Computed values

Task: estimate the r²SCAN result for a fluorine–silicon defect pair (FO–SiHf) in monoclinic HfO2 (O site (3 × Hf, 2.04–2.14 Å), q = +1) (remark: such values missed their lab check, which had only other elements; the frozen core may make Hf's shifts 10 to 20% too large).
Answer: initial-state Hf 4f core-level shift ΔEB with respect to the perfect crystal for the atom at 3.0 Å from the defect centre 0.06 eV, initial-state Hf 4f core-level shift ΔEB with respect to the perfect crystal for the atom at 3.2 Å from the defect centre 0.37 eV, initial-state Hf 4f core-level shift ΔEB with respect to the perfect crystal for the atom at 3.3 Å from the defect centre 0.31 eV and initial-state Hf 4f core-level shift ΔEB with respect to the perfect crystal for the atom at 3.9 Å from the defect centre 0.32 eV

Task: estimate the harmonic transition-state theory on optB88-vdW//rev-vdW-DF2 result for NH2N(a) → NH2(a) + N(a) on the Ir(211) facet (remark: the same calculation in rev-vdW-DF2 missed its lab check on barriers).
Answer: log10 kf(200 °C) in s⁻¹ 6.7, log10 kf(300 °C) in s⁻¹ 7.7, log10 kf(400 °C) in s⁻¹ 8.4 and log10 of the site-normalized backward rate constant in s⁻¹ at unit coverages, 300 °C -5.9

Task: estimate the r2SCAN + harmonic transition-state theory result for H_i migration in Zr in P63/mmc (without tunneling correction, fastest direction, weak anisotropy) (remark: this method missed its lab check on activation energies).
Answer: common logarithm of the diffusion constant in m² s⁻¹ at 100 °C -12.5, common logarithm of the diffusion constant in m² s⁻¹ at 400 °C -9.7, common logarithm of the diffusion constant in m² s⁻¹ at 800 °C -8.4, Arrhenius activation energy Ea of diffusion at 400 °C 0.47 eV and log₁₀[D₀/(m² s⁻¹)] at 400 °C -6.1

Q: What does ωB97M-V//ωB97X-D3(BJ) give for the reaction Zr(SH)2(g) + e⁻ → Zr(SH)⁺(g) + SH(g) + 2e⁻ (remark: not checked against measurements; a ground state's spin is unsure)?
A: The thermodynamic threshold energy at 0 K is 10.40 eV.

Task: estimate the LAK ΔSCF on r2SCAN geometries result for an In atom (neighbours O at 2.07, 2.23, 2.23, 2.23 and 2.25 Å; H at 1.87 Å; nearest metal Ga at 3.02 Å; 1.87 Å from the defect) at interstitial H (charge -1; as H on metal; nearest metals Ga at 1.9 Å, In at 1.9 Å, Ga at 3.2 Å, Ga at 3.2 Å and Ga at 3.4 Å) in non-crystalline InGaZnO4 (remark: not checked against measurements; a learned potential made the glass; usually not the lowest form at this charge; includes a lasting rearrangement of the glass; without the cell's charged background, about 0.2 eV higher per unit of positive charge).
Answer: In 3d core-level binding energy shift relative to the In average in the defect-free film -0.07 eV

Q: What does r²SCAN give for oxygen vacancy near the HfO2/Si(001) interface (interface 1: HfO2/top Si(001) face, depth into amorphous HfO2: 3.8 Å, site coordination: 4 Hf) (remark: one site in one model; one charge is only metastable; the same calculation in HSE06 missed its lab check)?
A: The ε(+1/0) − E_VBM, Si is 1.57 eV.

Q: What does HSE06 ΔSCF on r2SCAN+rVV10 geometries give for an I atom (bonded to Hf; accepting 2 H bonds from O; one of 4 alike) of intact adsorbed HfI4 on hydroxylated α-Al2O3 (0001) facet with bridge-bonded OH at a surface concentration of 15.3/nm² (surface concentration Γ = 0.73 nm⁻²) (remark: its lab check passed, but had no case like this)?
A: The I 3d5/2 XPS peak position on a binding-energy scale zeroed at the adsorbate-free surface's vacuum level and calibrated with one measured line is 622.84 eV.

Q: What does PBE0-D3(BJ)//ωB97X-D3(BJ) give for the gas-phase dissociative ionization e⁻ + HfI(NMe2) → Hf(NMe2) + I⁺ + 2 e⁻ (remark: not checked against measurements; includes a large, rough spin-orbit shift)?
A: The thermodynamic threshold energy at 0 K is 14.08 eV.

Task: estimate the PBE0-D3(BJ) result for gaseous Sb(nPr)3.
Answer: total dipole moment 0.87 D, highest occupied molecular orbital eigenvalue, ε_HOMO -6.18 eV, calculated H-L gap 5.97 eV, ZPE 737.8 kJ/mol, molar entropy under standard conditions of pressure, 298 K 518 J/(mol K) and harmonic wavenumber of the strongest infrared band 3115 cm-1

Task: estimate the PBEsol result for randomly distributed H interstitials in W in Im-3m (defect-to-lattice-site ratio 12.0:100).
Answer: Fermi-level DOS per atom 0.52 states/(eV atom)

Q: What does HSE06 give for an oxygen–vacancy defect pair (OC–VSi) in 4H-SiC in P63mc (4H polytype, charge 0, spin 1, on the hexagonal site of C and the quasi-cubic site of Si, about Cs symmetry, nucleus: Si with 4 C at 1.82 to 1.90 Å, 1.82 Å from the atom with the most spin, mean of 2 alike, the higher in isotropic coupling's size of 2 such) (remark: the isotropic part lacks core polarization)?
A: The isotropic part of the ²⁹Si hyperfine tensor is 14.5 MHz and the axial spin-dipolar term b of the ²⁹Si A-tensor (A∥ = a_iso + 2b) is 0.14 MHz.

Task: estimate the rev-vdW-DF2 result for butanal adsorbed on bare TiN(100) (non-dissociative adsorption, θ = 0.86 nm⁻²) (remark: the same calculation in r2SCAN+rVV10 missed its lab check).
Answer: adsorption energy (negative if bound) -1.20 eV

Task: estimate the HSE06-D3(BJ)//r2SCAN+rVV10 result for the reaction GeCl2(g) + Cl* → GeCl3* (insertion in a surface bond) at a surface Ge atom next to Ge on chlorine-passivated silicon (001) surface with 2×1 periodicity (2.36 nm² simulation cell) (remark: not checked against measurements).
Answer: precursor-state adsorption energy before reaction (negative = bound) -0.48 eV and E_rxn (product vs. separated reactants) -0.82 eV

Task: estimate the r²SCAN result for O vacancy decorated with 2 H atoms near the amorphous Al2O3/amorphous SiO2 interface (in the amorphous Al2O3, 0.6 Å away from interface 1) (remark: one site in one model; not checked against measurements).
Answer: EB (bound if positive) relative to 2 separate interstitial H atoms at 3.6 Å in a-SiO2, for EF = E_midgap(a-Al2O3) 1.38 eV and BE (positive if bound) vs. 2 separate interstitial H 3.6 Å into a-SiO2, EF set at the a-Al2O3 CBM 0.93 eV

Q: What does r2SCAN on r2SCAN+rVV10 geometries give for the adsorbed product of the step O-AlMe2* + H2O → O-AlMe(OH)* + CH4 (earlier: AlMe3 monomer binds at O-H and loses Me as CH4) on α-cristobalite SiO2(101) with 4.9 single silanols per nm² (coverage 0.61 per nm²) (remark: the product may have lower forms)?
A: The adsorbate-induced VL shift vs. the surface before adsorption is -0.15 eV.

Task: estimate the r2SCAN+rVV10 result for individual Sb atom on a free-standing 1H-MoSe2 membrane with a defect cut from its upper face by removing one Mo and three Se atoms bonded to it (remark: this method missed its lab check).
Answer: Eb at the lowest-energy site, relative to the free atom (positive = bound) 2.79 eV, transition-state energy relative to the isolated atom, for passage through the sheet -1.83 eV, energy relative to bulk Sb at its deepest site 0.00 eV, transition-state energy for passing through the sheet, relative to bulk Sb 0.96 eV, lowest-energy-site energy with respect to an adatom on the pristine monolayer -2.50 eV and energy relative to an adatom on the pristine sheet at the transition state for passing through -1.54 eV

Task: estimate the r²SCAN result for ZB Al0.75Sc0.25N containing 8.33% yttrium (cation basis) (fully relaxed Al32Sc12Y4N48 supercell, one special quasi-random structure) (remark: not checked against measurements).
Answer: total energy difference with respect to the wurtzite phase 118.1 meV per formula unit

Task: estimate the HSE06//r2SCAN+rVV10 result for a rearranged form of fluorinated rutile TiO2(110), with terminal F and bridging F, after adsorbing 0.9 HF per nm² (1.15 nm² cell) (remark: sensitive to the slab's thickness).
Answer: vacuum-level shift ΔE_vac from the unmodified surface, with the slab-interior potential as reference -0.05 eV

Q: What does r²SCAN give for a ruthenium dopant on a gallium site (RuGa) in CuAu-ordered GaAlAs2 (alloy with ordered site occupancies)?
A: The nearest-neighbour Ru–As distance, charge state -2 is 2.43 angstrom and the displacement of Ru from the lattice site in charge state -2 is 0.01 angstrom.

Task: estimate the r²SCAN result for TaN in P-6m2 (WC-type, uniaxial compression along [2-1-10], other stress components relaxed) (remark: past the first instability in r2SCAN).
Answer: lateral strain ε_lat normal to the plane containing the load axis and [0001] at 22% longitudinal compressive strain 5.3 %, lateral strain ε_lat normal to the plane containing the load axis and [0001] at 22.8% longitudinal compressive strain 5.4 %, lateral strain ε_lat normal to the plane containing the load axis and [0001] at 23.4% longitudinal compressive strain 5.6 %, lateral strain ε_lat normal to the plane containing the load axis and [0001] at 24% longitudinal compressive strain 5.7 % and lateral strain ε_lat normal to the plane containing the load axis and [0001] at 26% longitudinal compressive strain 5.7 %

Task: estimate the TASK result for W_Ga near the a-SiO2/a-InGaZnO4 interface (model 2) (in the amorphous InGaZnO4, 4.0 Å away from interface 1) (remark: one site in one model; shallow levels aren't counted; includes a wider rearrangement of the stack).
Answer: stable charge state across the a-InGaZnO4 band gap 3 e

Q: What does scalar-relativistic r2SCAN give for a single gas-phase pair of neutral C and Ag atoms (Φ = V/VC, with VC the bare-nucleus Coulomb repulsion, lowest electronic state found) (remark: not checked against measurements)?
A: The screening function at an interatomic distance of 0.45 Å is 0.0881, the screening function at an interatomic distance of 0.5 Å is 0.0733, the screening function at an interatomic distance of 0.6 Å is 0.0496, the screening function at an interatomic distance of 0.7 Å is 0.0324, the screening function at an interatomic distance of 0.8 Å is 0.0211 and the screening function at an interatomic distance of 0.9 Å is 0.0139.

Task: estimate the PBE0-D3(BJ)//ωB97X-D3(BJ) result for the gas-phase dissociation MnCp(OH) → MnCp + OH (remark: not checked against measurements).
Answer: bond dissociation energy at 0 K 4.03 eV

Task: estimate the r²SCAN result for charge-compensated W-doped monoclinic HfO2 (P21/c) with W on 12.5% of the metal sites and metal vacancies on 6.25% of the metal sites (fully relaxed Hf26W4O64 supercell, one special quasi-random structure) (remark: not checked against measurements).
Answer: average high-frequency dielectric constant ε∞ 4.68

Task: estimate the PBEsol (partly with r2SCAN force constants) + T-matrix and Boltzmann transport result for a sulfur dopant on an arsenic site (SAs) in cubic BAs (N_defect = 1e20 cm^-3, charge state +1, free-carrier scattering omitted) (remark: the same calculation in r2SCAN missed its lab check on dopants that give free carriers).
Answer: mean phonon-defect scattering rate at 1.5 THz (force-constant perturbation only) 0.0086 ns⁻¹, mean phonon-defect scattering rate at 2 THz (force-constant perturbation only) 0.025 ns⁻¹, mean phonon-defect scattering rate at 3 THz (force-constant perturbation only) 0.12 ns⁻¹, mean phonon-defect scattering rate at 4 THz (force-constant perturbation only) 1.0 ns⁻¹, mean phonon-defect scattering rate at 6 THz (force-constant perturbation only) 4.6 ns⁻¹ and mean phonon-defect scattering rate at 8 THz (force-constant perturbation only) 29 ns⁻¹

Task: estimate the PBEsol (partly with r2SCAN force constants) + T-matrix and Boltzmann transport result for a beryllium dopant on a zinc site (BeZn) in zinc blende ZnSe in F-43m (charge state 0, 1×10²⁰ defects per cm³) (remark: the same calculation in r2SCAN missed its lab check; a lower structure may have been missed; this charge state may not be the stable one).
Answer: mean phonon-defect scattering rate at 0.5 THz (force-constant perturbation only) 0.012 ns⁻¹, mean phonon-defect scattering rate at 1 THz (force-constant perturbation only) 0.31 ns⁻¹, mean phonon-defect scattering rate at 1.5 THz (force-constant perturbation only) 3.4 ns⁻¹, mean phonon-defect scattering rate at 2 THz (force-constant perturbation only) 20 ns⁻¹ and mean phonon-defect scattering rate at 3 THz (force-constant perturbation only) 31 ns⁻¹

Q: What does harmonic transition-state theory on r2SCAN+rVV10//rev-vdW-DF2 give for the surface reaction SiH2Cl* → SiHCl* + H* on the Si-terminated PtSi(011) surface (axes b < a < c) (remark: the same calculation in rev-vdW-DF2 missed its lab check on barriers)?
A: The log10 kf(200 °C) in s⁻¹ is 6.7, the log10 kf(300 °C) in s⁻¹ is 7.6, the log10 kf(400 °C) in s⁻¹ is 8.3 and the log10 of the site-normalized backward rate constant in s⁻¹ at unit coverages, 300 °C is 5.1.

Task: estimate the HSE06-D3(BJ)//r2SCAN+rVV10 result for MoO2Cl2 adsorbed on a full inhibitor layer of (dimethylamino)trimethylsilane (bound by SiMe3(NMe2) + H* → SiC3H9* + C2H7N; 2.5 per nm²) on amorphous Si2N2O with 1.7 NH2, 3.4 OH and 3.4 NH per nm² (1.18 nm² cell) (remark: not checked against measurements; one patch of a glass that a learned potential made; the slab has a lower form).
Answer: molecular adsorption energy (negative if bound) -0.56 eV

Task: estimate the r²SCAN result for As on Si's site in HfSiO4 in I41/amd.
Answer: Bader charge on As for defect charge state q = +1 2.90 e and Bader charge on As for defect charge state q = -1 1.82 e

Q: What does r2SCAN-D4//ωB97X-D3(BJ) give for the gas-phase dissociation TaCl3(OiPr) → TaCl2(OiPr) + Cl (remark: not checked against measurements)?
A: The bond dissociation energy at 0 K is 4.43 eV.

Task: estimate the HISS result for interstitial O in amorphous In-Ga-Zn-O with an In:Ga:Zn atomic ratio of 2:1:1 (site hosting a peroxo group at defect charge 0, one O neighboring Ga at 2.01 Å and In at 2.18 Å, its partner three In at 2.20, 2.21 and 2.60 Å, Fermi level at the bottom of the conduction band, with respect to 1/2 O2) (remark: a learned potential made the glass; not checked against measurements, and a related check on crystals missed; one site in one model).
Answer: formation energy in charge state 0 0.98 eV and formation energy in charge state -2 -1.11 eV

Task: estimate the r2SCAN-D4//ωB97X-D3(BJ) result for the gas-phase dissociative electron attachment e⁻ + Si(CH2tBu)F3 → Si(CH2tBu)F2 + F⁻ (remark: not checked against measurements).
Answer: thermodynamic threshold energy at 0 K 3.58 eV